Simulation summary

formula  space group  case  theory  E_vac − E_CBM [eV]
BeZnO2  I-42d  (110) surface, 9.1 Å film  DFT-PBE  3.66
WO2F2  Cmcm, orthorhombic  2D sheet, layer number N = 1  rev-vdW-DF2  6.62